PBEsol+SOC predicts that a (110) film of LaAu (about 10 Å thick, with Y for the outermost La) has an electronic DOS in a window of about ±0.2 eV centered on the Fermi energy of 0.811 states/eV per atom.
LDA gives the (112̄0) CdSnSb₂ surface (space group No. 160) (7.1 Å film) an electronic DOS in a window of about ±0.2 eV centered on the Fermi energy of 0.562 states/eV per atom.
PBE gives δ′-Ti2N (space group I41/amd) an electronic DOS in a window of about ±0.2 eV centered on the Fermi energy of 0.421 states/eV per atom.
r²SCAN gives 1T-PtSe2 (space group P-3m1) an electronic DOS in a window of about ±0.2 eV centered on the Fermi energy of 0.191 states/eV per atom.